DFT results

Compound & System & Theory & Remark & Lasting energy change of the relaxed slab holding the F and whatever left it, at rest, relative to the untouched slab and the free projectile [eV] \\
\hline
Cl-Si(100)(2×1) with one Si-Cl bond on each dimer atom & one impact of a neutral 25 eV F atom, impinging along the normal, aimed 0.1 Å from the highest Si, with the line 0.75 Å from an Cl atom 1.9 Å over the top and 0.10 Å from an Si atom in the top level, surface at 0 K & r2SCAN & not checked against measurements; one trajectory, not a mean & 1.22 \\